Computed values

Crystal & Symmetry & Theory & Result \\
\hline
Sr3P2 & P-3m1 & PET-OMAD-S (machine-learned potential) & atomic volume 30 Å^3/atom \\
Ca$_{5}$Mg & P4/mmm, tetragonal & HSE06 & calculated electronic band gap 0.0 eV \\